Computed values

| Formula | Space group | Theory | Formation energy [eV/atom] | measured |
|---|---|---|---|---|
| hexagonal Ba2CrRuO6 | P-6m2 | r²SCAN+U | -2.4 | - |
| cubic HfSn | P2_13 | r2SCAN | -0.3 | - |
| hexagonal PbF2 (lead(II) fluoride) | P-62c | r²SCAN+rVV10 | -2.6 | PbF2 (phase not stated): formation enthalpy = -664 kJ/mol (298 K) |
| orthorhombic TlCd2GaTe4 | Ama2 | r2SCAN | -0.5 | - |
| high-pressure hexagonal lithium carbonate | - | r²SCAN0 | -2.0 | Li2CO3 (C2/c): formation enthalpy = -290.64 kcal/mol (298.15 K) |
| monoclinic AgHg2GaO4 | P2/m | r2SCAN | -0.7 | - |
| rhombohedral MgMnCl4 | R-3m | r²SCAN+U+rVV10 | -1.9 | - |
| rhombohedral AgTaCl6 | R-3 | r2SCAN | -1.4 | - |
| tetragonal CsMo2I2Br5 | I-42d | r²SCAN+U+rVV10 | -1.0 | - |
| Sb3O4F | P2/c | r²SCAN+rVV10 | -1.6 | - |
| YTiTaO6 | Cm | r2SCAN | -3.5 | - |
| monoclinic Zn(OH)2 (zinc(II) hydroxide) | Cm | r²SCAN+rVV10 | -1.2 | Zn(OH)2 (P212121): formation enthalpy = -641.9 kJ/mol (single crystal, 298 K) |